Calculated properties

CsCa2BiO5 in Immm; r2SCAN; average electron effective mass: 0.57 m0